First-principles data

crystal  symmetry  system  observed  functional  remark  result
VTi2N3  P-3m1  -  -  r²SCAN  -  shear modulus 185 GPa; modulus of elasticity in tension 454 GPa
CdBaTe2 (111) surface  P21/c  -  -  r²SCAN  perhaps lowered by a distortion  surface energy 0.32 J m⁻²
NOBF4  P212121  -  NOBF4 (orthorhombic, Pnma): density 2.185 g/cm³  r2SCAN+rVV10  -  D_calc 2.47 g/cc; formation energy with respect to competing phases -77 meV per atom; energy of cohesion 4.54 eV atom⁻¹
W5Si3Te3Se7S6  Pm  -  -  r2SCAN+rVV10  -  magnetic moment per atom 0.00 Bohr magnetons per atom
gamma-TeO2 (110) surface  -  -  -  r²SCAN  -  surface energy 0.35 J m⁻²
ScNa4As  I4/mmm  spin-orbit: if heavy  -  r²SCAN  -  minimum over directions of the phonon-limited resistivity ρ at 300 K (r2SCAN, with SOC correction if any) 7.64 μΩ·cm; r2SCAN electrical resistivity anisotropy ratio (max/min, including any SOC correction) 37.47; phonon-limited resistivity at 77 K from the Ziman formula (r2SCAN, including any spin-orbit correction) 2.15 μΩ·cm; phonon-limited TCR at 300 K (r2SCAN, including any SOC correction) 0.351 % per K; Drude relaxation time at 300 K 29.6 fs; unscreened plasma frequency ωp from the r²SCAN functional 3.82 eV
SnScSe3  R-3  -  -  r2SCAN+rVV10  -  E_f -1.09 eV atom⁻¹
InSiPS  Pmn21  -  -  TASK  -  calculated TASK lowest direct band gap minus fundamental band gap 0.54 eV
Ti3Sc4O12  P-1  -  -  r²SCAN  -  shear modulus 84 GPa; modulus of elasticity in tension 220 GPa
ZnAg4Ba  P-6m2  -  -  r²SCAN  -  volume per atom 22.2 Å³/atom
FeMnO3  C2/m  -  -  r2SCAN+U  -  magnetic moment per atom 0.00 Bohr magnetons per atom
TiZrTe  Pnma  -  -  vdW-DF-cx  -  D_calc 7.45 g/cc; formation energy with respect to competing phases -20 meV per atom; Fermi-level density of states 0.55 per eV per atom
CuPt-ordered InGaAs2  R3m  temperature: 300  In0.5Ga0.5As (alloy, F-43m): thermal conductivity 0.05 W/(cm K) (polycrystal, lattice part, minimum of the alloy series)  Boltzmann equation in r2SCAN+rVV10  -  average κ_lat (r2SCAN+vdW, 300 K) 19.5 W/m-K; worst-direction phonon thermal conductivity kph at 300 K (Boltzmann transport, r2SCAN) 17.61 W/m-K; ratio of maximum to minimum directional lattice thermal conductivity at 300 K from the Boltzmann transport equation with the r2SCAN functional 1.16; r2SCAN BTE mode-averaged phonon linewidth normalized by frequency at 300 K 0.80 %; relative coherence contribution to the lattice thermal conductivity at 300 K (BTE, r2SCAN) 0.34 %
CdPt3O6  Cmmm  -  -  r²SCAN  -  E_f -0.84 eV atom⁻¹
Sr2NaSbO  P4/mmm  -  -  r2SCAN+rVV10  -  calculated electronic band gap 0.74 eV
Hf9Mg5N14  C2/m  -  -  r2SCAN, from the optical spectrum  -  Drude plasma energy ħω_p 4.50 eV
Ru2BaH6  P41212  -  -  r²SCAN  -  magnetic moment per atom 0.00 Bohr magnetons per atom
RhIrSe3  R3c  (11-23) surface  -  r2SCAN+rVV10  may be polar  surface energy 1.26 J m⁻²
Cu4AgNa3O8  P2/m  -  -  r2SCAN+U  -  shear modulus 33 GPa; modulus of elasticity in tension 88 GPa
PdMnO4  Fdd2  -  -  r2SCAN+U  -  largest local moment 2.55 Bohr magnetons; saturation magnetization 0.00 T; FM stabilisation energy against the most favourable competing order -9.3 meV per magnetic atom
Al2In2ZnHg3Cs4Te12  C2  -  -  Boltzmann equation in r2SCAN  -  proportion of the phonon thermal conductivity due to interband tunnelling at 300 K in r2SCAN 48 %; ratio of maximum to minimum directional lattice thermal conductivity at 300 K from the Boltzmann transport equation with the r2SCAN functional 1.98; worst-direction phonon thermal conductivity kph at 300 K (Boltzmann transport, r2SCAN) 0.15 W/m-K; mean relative phonon linewidth at 300 K (r2SCAN) 6.1 %; isotropic average of the lattice thermal conductivity tensor at 300 K (Boltzmann transport, r2SCAN meta-GGA) 0.23 W/m-K
Ga2BeGeN4  I-4  -  -  r²SCAN  -  calculated electronic band gap 3.05 eV
Ta3CN  R3m  -  -  GGA-PBEsol  -  E_f -0.83 eV atom⁻¹
TlPO3  P-421c  -  -  r²SCAN  -  magnetic moment per atom 0.00 Bohr magnetons per atom